Relaxed structures from a DFT study of interstitial Mg at the perfect screw dislocation in BN (F-43m)

They can include metastable forms and reference structures, such as a clean host or a free molecule. Learned potentials proposed many of the starting structures, and made any amorphous part.

The defect in the perfect supercell (B288MgN288, charge -2), relaxed in r2SCAN:
577
Lattice="13.2641 -12.5055 0 13.2641 12.5055 0 0 0 10.2107" pbc="T T T"
N 13.257 -10.941 0.005
B 14.73 -10.42 0.004
N 14.725 -8.862 0.004
N 10.308 -8.848 0.006
B 11.78 -8.335 0.005
B 16.201 -8.337 0.002
N 7.364 -6.76 0.006
N 11.775 -6.774 0.005
N 16.188 -6.782 0.005
B 13.248 -6.256 0.005
B 8.836 -6.245 0.005
N 8.835 -4.685 0.004
N 13.236 -4.695 0.009
N 17.623 -4.695 0.025
B 5.897 -4.159 0.004
B 10.308 -4.169 0.004
B 14.712 -4.178 0.005
N 5.895 -2.599 0.004
N 10.31 -2.609 0.004
N 14.719 -2.609 0.007
N 19.141 -2.59 0.004
N 23.582 -2.605 0.01
B 2.948 -2.078 0.004
B 7.367 -2.079 0.004
B 11.787 -2.093 0.004
B 16.201 -2.093 0.002
N 2.946 -0.518 0.004
N 7.368 -0.521 0.003
N 11.791 -0.534 0.004
N 16.201 -0.516 0.008
N 20.608 -0.452 0.035
N 25.054 -0.517 0.006
B 4.419 0.007 0.004
B 8.844 -0.003 0.003
B 13.267 -0.011 0.004
B 17.677 0.013 0.01
B 22.096 0.024 0.009
B 26.521 0 0.005
N 4.418 1.563 0.004
N 8.848 1.553 0.003
N 13.27 1.552 0.004
N 17.677 1.584 0.011
N 22.1 1.589 0.009
B 5.894 2.091 0.003
B 10.329 2.061 0.009
B 14.743 2.079 0.005
B 19.149 2.112 0.014
B 23.573 2.095 0.006
N 5.893 3.643 0.003
N 10.341 3.606 0.016
N 14.747 3.644 0.005
N 19.152 3.673 0.01
B 11.809 4.146 0.011
B 7.373 4.174 0.002
B 16.216 4.173 0.005
B 20.627 4.184 0.007
N 7.376 5.722 0.009
N 11.826 5.706 0.017
N 16.222 5.737 0.005
B 8.875 6.234 0.04
B 13.288 6.243 0.011
B 17.689 6.264 0.005
N 13.306 7.81 0.017
N 17.693 7.825 0.005
B 10.343 8.307 0.044
B 14.758 8.338 0.01
N 14.745 9.902 0.005
B 11.782 10.416 0.005
N 8.963 7.733 0.157
B 12.518 -10.421 1.281
N 12.516 -8.858 1.281
N 16.942 -8.86 1.279
B 9.571 -8.33 1.282
B 13.991 -8.338 1.28
N 9.569 -6.768 1.282
N 13.983 -6.779 1.281
N 18.417 -6.778 1.279
B 11.042 -6.253 1.281
B 15.461 -6.255 1.279
B 6.63 -6.241 1.281
N 6.632 -4.68 1.28
N 11.037 -4.691 1.281
N 15.443 -4.695 1.287
N 19.896 -4.698 1.282
B 8.102 -4.163 1.28
B 12.511 -4.175 1.281
B 16.924 -4.176 1.278
B 21.4 -4.197 1.285
N 3.689 -2.599 1.28
N 8.103 -2.603 1.28
N 12.516 -2.613 1.28
N 16.932 -2.604 1.282
N 21.372 -2.604 1.283
B 5.159 -2.076 1.28
B 9.577 -2.086 1.28
B 13.994 -2.092 1.279
B 18.417 -2.086 1.274
B 22.836 -2.092 1.279
N 0.736 -0.52 1.282
N 5.158 -0.517 1.28
N 9.58 -0.529 1.279
N 13.996 -0.527 1.28
N 18.409 -0.506 1.286
N 22.838 -0.514 1.283
B 2.207 0.004 1.281
B 6.632 0.004 1.279
B 11.058 -0.015 1.28
B 15.472 -0.004 1.28
B 19.883 0.026 1.291
B 24.308 -0.001 1.281
N 11.065 1.538 1.281
N 2.206 1.564 1.28
N 6.633 1.561 1.279
N 15.474 1.564 1.281
N 19.883 1.595 1.292
N 24.31 1.567 1.282
B 3.681 2.089 1.279
B 8.11 2.08 1.279
B 12.538 2.067 1.28
B 16.945 2.093 1.283
B 21.36 2.099 1.285
N 8.116 3.633 1.281
N 12.547 3.627 1.282
N 16.949 3.659 1.282
N 21.362 3.663 1.284
B 9.599 4.139 1.29
B 5.158 4.174 1.277
B 14.016 4.159 1.281
B 18.419 4.185 1.283
N 9.615 5.68 1.304
N 14.025 5.724 1.282
N 18.423 5.747 1.281
B 11.08 6.232 1.291
B 6.638 6.255 1.273
B 15.49 6.255 1.281
N 11.111 7.801 1.307
N 15.497 7.819 1.282
B 12.557 8.329 1.292
B 16.959 8.345 1.281
N 12.536 9.897 1.284
B 14.002 10.422 1.281
B 19.165 -4.175 2.547
N 13.257 -10.943 2.557
B 14.731 -10.419 2.556
N 10.306 -8.854 2.558
N 14.729 -8.86 2.556
B 11.78 -8.338 2.557
B 16.207 -8.334 2.555
N 7.364 -6.761 2.557
N 11.776 -6.776 2.557
N 16.2 -6.777 2.555
B 13.25 -6.256 2.556
B 17.684 -6.251 2.553
B 8.835 -6.247 2.557
N 8.835 -4.685 2.557
N 13.24 -4.695 2.555
N 17.671 -4.692 2.554
B 5.898 -4.159 2.556
B 10.307 -4.17 2.556
B 14.716 -4.176 2.554
N 5.896 -2.599 2.556
N 10.31 -2.609 2.556
N 14.722 -2.609 2.555
N 19.151 -2.603 2.556
N 23.585 -2.613 2.563
B 2.95 -2.078 2.557
B 7.368 -2.08 2.556
B 11.787 -2.094 2.556
B 16.202 -2.088 2.554
B 20.629 -2.095 2.556
N 2.947 -0.517 2.557
N 7.369 -0.522 2.556
N 11.791 -0.536 2.555
N 16.201 -0.517 2.556
N 20.624 -0.509 2.561
N 25.051 -0.522 2.559
B 4.42 0.007 2.556
B 8.845 -0.005 2.555
B 13.267 -0.012 2.556
B 17.676 0.006 2.555
B 22.096 -0.001 2.558
B 26.521 -0.001 2.558
N 8.849 1.55 2.555
N 13.271 1.55 2.556
N 4.42 1.565 2.556
N 17.677 1.578 2.557
N 22.098 1.573 2.559
B 5.896 2.088 2.555
B 10.33 2.058 2.554
B 14.744 2.078 2.556
B 19.149 2.107 2.558
B 23.571 2.085 2.558
N 5.897 3.644 2.555
N 10.342 3.605 2.554
N 14.749 3.642 2.556
N 19.152 3.67 2.558
B 11.812 4.144 2.555
B 7.377 4.165 2.554
B 16.218 4.172 2.557
B 20.626 4.182 2.558
N 7.381 5.72 2.556
N 11.827 5.706 2.556
N 16.224 5.737 2.556
B 8.863 6.229 2.559
B 13.292 6.242 2.556
B 17.691 6.264 2.557
N 8.862 7.8 2.595
N 13.307 7.809 2.556
N 17.695 7.826 2.556
B 10.339 8.322 2.562
B 14.761 8.338 2.556
N 14.747 9.902 2.557
B 11.789 10.415 2.559
B 12.518 -10.423 3.833
N 12.516 -8.86 3.833
N 16.943 -8.859 3.832
B 9.571 -8.332 3.833
B 13.991 -8.338 3.832
N 9.569 -6.769 3.833
N 13.983 -6.779 3.831
N 18.42 -6.777 3.83
B 11.042 -6.253 3.832
B 15.461 -6.255 3.83
B 6.63 -6.241 3.833
N 6.631 -4.68 3.833
N 11.038 -4.691 3.831
N 15.44 -4.694 3.822
N 19.896 -4.694 3.832
B 8.102 -4.163 3.833
B 12.512 -4.175 3.831
B 16.914 -4.175 3.824
N 3.69 -2.598 3.833
N 8.103 -2.603 3.833
N 12.517 -2.613 3.832
N 16.925 -2.602 3.826
B 5.159 -2.076 3.833
B 9.577 -2.087 3.832
B 13.995 -2.092 3.833
B 18.402 -2.077 3.829
B 22.835 -2.097 3.841
N 0.735 -0.52 3.834
N 5.158 -0.517 3.832
N 9.58 -0.53 3.832
N 13.997 -0.528 3.833
N 18.405 -0.502 3.827
N 22.836 -0.52 3.837
B 2.207 0.004 3.833
B 6.632 0.003 3.832
B 11.059 -0.017 3.831
B 15.473 -0.005 3.833
B 19.878 0.03 3.823
B 24.307 -0.004 3.835
N 11.066 1.534 3.828
N 2.206 1.564 3.833
N 6.633 1.56 3.832
N 15.474 1.563 3.833
N 19.881 1.595 3.826
N 24.309 1.564 3.834
B 3.682 2.09 3.832
B 8.111 2.076 3.831
B 12.539 2.064 3.83
B 16.946 2.091 3.833
B 21.359 2.097 3.832
N 8.118 3.629 3.829
N 12.549 3.625 3.829
N 16.949 3.658 3.833
N 21.362 3.662 3.833
B 9.606 4.122 3.817
B 5.159 4.174 3.832
B 14.017 4.158 3.831
B 18.419 4.185 3.833
N 9.624 5.665 3.808
N 14.028 5.722 3.829
N 18.423 5.746 3.833
B 11.093 6.221 3.821
B 6.641 6.252 3.831
B 15.492 6.254 3.831
N 11.122 7.795 3.813
N 15.502 7.819 3.83
B 12.571 8.328 3.821
B 16.961 8.345 3.832
N 12.537 9.896 3.834
B 14.004 10.423 3.834
B 21.384 -4.19 3.862
N 21.366 -2.609 3.855
N 9.007 7.687 5.041
N 13.256 -10.944 5.109
B 14.73 -10.42 5.109
N 10.307 -8.851 5.109
N 14.725 -8.862 5.108
B 11.779 -8.337 5.109
B 16.203 -8.335 5.109
N 7.364 -6.761 5.109
N 11.774 -6.775 5.107
N 16.19 -6.781 5.105
B 13.248 -6.257 5.107
B 8.836 -6.246 5.109
B 17.667 -6.248 5.107
N 8.835 -4.685 5.109
N 13.236 -4.695 5.103
N 17.611 -4.692 5.077
B 5.897 -4.16 5.109
B 10.308 -4.169 5.108
B 14.711 -4.178 5.106
B 19.068 -4.171 5.075
N 5.896 -2.599 5.109
N 10.31 -2.609 5.109
N 14.721 -2.61 5.107
N 19.116 -2.578 5.098
N 23.576 -2.625 5.113
B 2.951 -2.077 5.109
B 7.367 -2.08 5.109
B 11.788 -2.093 5.109
B 16.202 -2.092 5.114
B 20.584 -2.007 5.095
N 2.948 -0.517 5.109
N 7.368 -0.522 5.109
N 11.791 -0.534 5.109
N 16.202 -0.517 5.109
N 20.601 -0.452 5.084
N 25.049 -0.523 5.111
B 4.42 0.007 5.109
B 8.844 -0.006 5.108
B 13.267 -0.012 5.11
B 17.677 0.011 5.109
B 22.09 0.017 5.107
B 26.521 -0.001 5.11
N 8.849 1.547 5.106
N 4.419 1.565 5.108
N 13.271 1.551 5.109
N 17.677 1.581 5.107
N 22.098 1.583 5.109
B 5.895 2.089 5.108
B 10.333 2.051 5.1
B 14.743 2.078 5.11
B 19.149 2.11 5.105
B 23.571 2.09 5.11
N 5.896 3.645 5.107
N 10.347 3.589 5.091
N 14.748 3.643 5.109
N 19.152 3.671 5.107
B 11.815 4.137 5.1
B 7.376 4.162 5.107
B 16.217 4.172 5.109
B 20.626 4.184 5.108
N 7.391 5.718 5.098
N 11.835 5.699 5.094
N 16.223 5.737 5.109
B 8.909 6.144 5.071
B 13.298 6.241 5.101
B 17.69 6.263 5.11
N 13.323 7.809 5.093
N 17.694 7.825 5.109
B 10.426 8.301 5.077
B 14.768 8.337 5.102
N 14.749 9.903 5.108
B 11.787 10.414 5.115
N 19.668 -4.707 6.293
N 9.651 5.593 6.338
N 11.198 7.793 6.341
B 12.517 -10.421 6.386
N 12.514 -8.859 6.385
N 16.937 -8.863 6.383
B 9.572 -8.327 6.385
B 13.986 -8.34 6.385
N 9.57 -6.766 6.385
N 13.975 -6.782 6.382
N 18.401 -6.781 6.379
B 11.042 -6.251 6.385
B 15.449 -6.257 6.386
B 6.63 -6.241 6.386
B 19.871 -6.224 6.37
N 6.631 -4.68 6.386
N 11.039 -4.691 6.385
N 15.413 -4.697 6.37
B 8.102 -4.163 6.386
B 12.513 -4.175 6.384
B 16.912 -4.192 6.417
N 3.689 -2.599 6.386
N 8.103 -2.603 6.385
N 12.517 -2.613 6.385
N 16.921 -2.602 6.389
N 21.256 -2.355 6.378
B 5.158 -2.077 6.386
B 9.578 -2.086 6.385
B 13.996 -2.094 6.386
B 18.391 -2.065 6.402
B 22.796 -2.073 6.39
N 0.737 -0.519 6.385
N 5.157 -0.518 6.385
N 9.58 -0.529 6.385
N 13.998 -0.527 6.386
N 18.403 -0.486 6.383
N 22.836 -0.496 6.388
B 2.207 0.004 6.385
B 6.631 0.003 6.385
B 11.058 -0.014 6.385
B 15.474 -0.004 6.388
B 24.305 0.004 6.388
B 19.873 0.06 6.384
N 11.064 1.539 6.384
N 2.204 1.562 6.385
N 6.632 1.559 6.384
N 15.475 1.565 6.386
N 19.879 1.613 6.379
N 24.31 1.571 6.386
B 3.679 2.09 6.385
B 8.108 2.076 6.384
B 12.537 2.068 6.385
B 16.947 2.092 6.386
B 21.36 2.109 6.385
N 8.116 3.625 6.38
N 12.544 3.629 6.384
N 16.949 3.658 6.386
N 21.362 3.669 6.385
B 9.615 4.094 6.362
B 5.149 4.18 6.386
B 14.013 4.161 6.385
B 18.419 4.184 6.386
N 14.023 5.725 6.384
N 18.423 5.746 6.386
B 11.111 6.206 6.367
B 15.488 6.255 6.386
N 15.496 7.819 6.385
B 8.667 7.921 6.415
B 12.601 8.327 6.365
B 16.957 8.344 6.386
N 12.543 9.898 6.384
B 14.005 10.425 6.386
B 20.783 -3.745 6.722
N 9.303 7.474 7.572
N 13.255 -10.944 7.662
B 14.726 -10.423 7.662
N 14.718 -8.869 7.661
N 10.309 -8.844 7.662
B 11.78 -8.333 7.662
B 16.191 -8.339 7.661
N 7.364 -6.76 7.663
N 11.774 -6.773 7.662
N 16.166 -6.802 7.659
B 13.247 -6.256 7.661
B 8.836 -6.245 7.662
B 17.642 -6.218 7.663
N 8.836 -4.684 7.662
N 13.236 -4.696 7.662
N 17.501 -4.733 7.662
B 5.896 -4.16 7.662
B 10.309 -4.169 7.662
B 14.713 -4.18 7.662
B 19.53 -4.003 7.688
N 5.895 -2.599 7.662
N 10.311 -2.608 7.662
N 14.72 -2.61 7.663
N 23.564 -2.629 7.658
N 19.109 -2.488 7.688
B 2.949 -2.078 7.662
B 7.367 -2.08 7.662
B 11.788 -2.093 7.662
B 16.203 -2.092 7.666
B 20.59 -1.912 7.701
N 2.946 -0.518 7.662
N 7.368 -0.521 7.661
N 11.791 -0.533 7.662
N 16.202 -0.514 7.664
N 25.05 -0.521 7.661
N 20.6 -0.379 7.673
B 4.419 0.007 7.661
B 8.844 -0.004 7.662
B 13.267 -0.011 7.662
B 17.677 0.015 7.668
B 26.519 -0.002 7.662
B 22.096 0.05 7.67
N 4.418 1.564 7.661
N 8.847 1.551 7.661
N 13.27 1.553 7.662
N 17.678 1.585 7.665
N 22.104 1.605 7.663
B 5.894 2.092 7.66
B 10.329 2.06 7.664
B 14.743 2.079 7.663
B 19.149 2.114 7.665
B 23.575 2.102 7.663
N 5.894 3.647 7.658
N 10.341 3.603 7.664
N 14.746 3.645 7.663
N 19.153 3.673 7.663
B 11.808 4.145 7.663
B 7.372 4.181 7.656
B 16.216 4.173 7.663
B 20.627 4.186 7.663
N 7.391 5.747 7.651
N 11.823 5.707 7.663
N 16.221 5.737 7.663
B 8.981 6.091 7.668
B 13.288 6.245 7.663
B 17.689 6.263 7.663
N 13.308 7.81 7.665
N 17.692 7.825 7.663
B 10.499 8.247 7.668
B 14.759 8.337 7.665
N 14.746 9.903 7.663
B 11.776 10.412 7.66
Mg 21.43 -4.165 8.765
B 12.52 -10.415 8.939
N 12.516 -8.855 8.939
N 16.931 -8.871 8.937
B 9.572 -8.326 8.94
B 13.987 -8.338 8.938
N 9.57 -6.766 8.939
N 13.975 -6.781 8.94
N 18.384 -6.807 8.935
B 11.043 -6.251 8.939
B 15.45 -6.256 8.935
B 6.63 -6.241 8.939
B 19.85 -6.235 8.938
N 6.631 -4.68 8.939
N 11.039 -4.69 8.939
B 8.102 -4.163 8.938
B 12.513 -4.175 8.939
B 16.915 -4.193 8.912
N 3.688 -2.599 8.939
N 8.103 -2.603 8.938
N 12.517 -2.612 8.939
N 16.918 -2.601 8.944
B 5.158 -2.076 8.938
B 9.577 -2.086 8.938
B 13.996 -2.093 8.939
B 18.389 -2.064 8.947
B 22.817 -2.03 8.946
N 0.734 -0.521 8.939
N 5.157 -0.517 8.938
N 9.58 -0.528 8.938
N 13.997 -0.527 8.939
N 22.866 -0.461 8.94
B 2.205 0.003 8.938
B 6.631 0.005 8.937
B 11.058 -0.013 8.939
B 15.474 -0.003 8.94
B 24.316 0.021 8.939
N 11.064 1.541 8.94
N 2.202 1.56 8.938
N 6.632 1.562 8.937
N 15.475 1.565 8.94
N 24.319 1.583 8.94
B 3.676 2.087 8.937
B 8.107 2.083 8.936
B 12.536 2.07 8.939
B 16.947 2.093 8.942
B 21.361 2.111 8.944
N 8.114 3.636 8.938
N 12.543 3.631 8.941
N 16.949 3.659 8.94
N 21.363 3.67 8.941
B 5.141 4.171 8.934
B 14.012 4.162 8.94
B 18.42 4.185 8.941
N 14.021 5.725 8.941
N 18.423 5.746 8.94
B 15.487 6.255 8.94
N 15.494 7.819 8.941
B 16.957 8.345 8.94
N 12.534 9.896 8.94
B 13.999 10.422 8.938
N 19.682 -4.769 8.979
N 15.414 -4.697 8.953
N 21.36 -2.316 8.952
N 18.401 -0.481 8.954
B 19.875 0.063 8.958
N 19.879 1.616 8.952
B 9.606 4.122 8.96
N 9.637 5.641 8.98
B 11.093 6.22 8.957
N 11.149 7.789 8.979
B 12.573 8.327 8.96
B 17.667 -6.252 10.208
B 19.112 -4.189 10.199
B 20.628 -2.03 10.209
